{"compound": "aluminum-doped 4H-SiC with a doping concentration of 10^20.3 cm⁻³, grown at 2100 °C, an anion share of 1 and a hydrogen pressure of 10^−1 bar", "method": "r²SCAN", "remark": "hydrogen from H2 or its compound with the anion, whichever gives it the lower chemical potential", "log10 of the free hole concentration p in cm⁻³": 20.11, "log₁₀ of the concentration of compensating charges in cm⁻³": 16.06, "supersaturation expressed as a chemical potential difference [eV]": -0.262}